At the HSE06+D3 level, an atomically thin sheet of TiSnPtS6 in R3 (4 layers) (remark: doubtful: the cells may differ in a second way, such as a distortion that only some of them made, so their differences needn't come from the stated change) shows an electron affinity of 5.3 eV. At the r2SCAN-L level, a neutral Hf vacancy in HfTi4C2N3 in R3m (40-atom cell, from the pure elements) (remark: doubtful: it includes the strain energy of another functional's geometry) shows a formation energy of 4.3 eV. At the HSE12 level, the (001) surface of Y3Fe4Ga4 in I-43m (7.3 Å film) shows a calculated band gap of 0.0 eV. According to HSE03, the (100) surface of HgZn4Te5 in Imm2 (8.7 Å film) has a calculated band gap of 2.1 eV. According to SOGGA, the (110) surface of UCo in I2_13 (4.4 Å film) (remark: doubtful) has a magnetic moment of 0.5 μB per atom. According to GAM, Zr substituting for Al in Ta4AlC3 in P63/mmc (25% Zr) has a density of states within about 0.4 eV of the Fermi level of 0.376 states/eV per atom. At the DFT (r2SCAN) level, Ca3Au2Ga7 in C2/m shows a density of states within about 0.4 eV of the Fermi level of 0.332 states/eV per atom. At the rVV10 level, Re substituting for Ti in 1T-TiSe2 in P-3m1 (25% Re) shows a density of states within about 0.4 eV of the Fermi level of 0.590 states/eV per atom. According to HSEsol, the (001) surface of Ag8In in I4/mmm (8.3 Å film) has a density of states within about 0.2 eV of the Fermi level of 0.300 states/eV per atom. At the vdW-DF-cx level, the point defect Zr_{Ti} in TiAl2 in Cmmm (1 in 12) (remark: doubtful: it includes the strain energy of another functional's geometry) shows a substitution energy of -0.1 eV. According to rVV10, a sheet of orthorhombic SiAs2 in Pbam (3 layers) has a cleavage energy of 0.4 J/m². According to hybrid DFT (HSE06), a (001) film of NbRhPt3 (about 8 Å thick ({110} on the underlying tetragonal axes)) has a work function of 4.9 eV. At the DFT (r2SCAN) level, Ta4Mo3Ir in Pmmm shows a lattice constant a of 3.226 Å, a lattice constant b of 4.527 Å and a lattice constant c of 9.029 Å. At the SOGGA level, Ta2Pt2Se5Te3 in P3m1 shows a density of states within about 0.4 eV of the Fermi level of 0.422 states/eV per atom. At the hybrid DFT (HSE06) level, the point defect Pt_{Ni} in TiNi2Cu in P4/mmm (25% Pt) shows a density of states within about 0.4 eV of the Fermi level of 0.292 states/eV per atom. According to DFT-PBEsol, the (101) surface of AgCu5Zn4 in P4/mmm (11.4 Å film) (remark: doubtful: the k-mesh, or the interpolation on it, may be too coarse) has a density of states within about 0.2 eV of the Fermi level of 0.253 states/eV per atom.